Computed values

Hf2ZrSiO8 (space group I-4m2) | PBE | theoretical smallest direct gap 4.340 eV